Calculated properties

Calculations on orthorhombic silver tetrachloropalladate in Cmce with r2SCAN+SOC (remark: The undoped crystal's own electrons and holes change the coefficient by 10 μV/K or more up to 10¹⁸ per cm³ at 900 K, and the second set's often at heavier doping and lower temperature too. Those values hang on the gap, and on giving electrons and holes the same relaxation time. r2SCAN usually makes a gap too narrow. HSE06 gives these bands a gap of 2.32 eV) yield a ni at 600 K of 8.9e+15 per cm³ and a ni at 900 K of 7.3e+17 per cm³.

With r2SCAN+SOC, we obtain for chalcopyrite zinc silicon phosphide a ni at 900 K of 5.2e+15 per cm³.

With r2SCAN+SOC, we obtain for Ba2CaP2 in P21/c a ni at 900 K of 7.4e+15 per cm³.

With HSE06+SOC, we obtain for trigonal WMo2Se4S2 in P3m1 a ni at 600 K of 1.2e+15 per cm³ and a ni at 900 K of 8.4e+16 per cm³.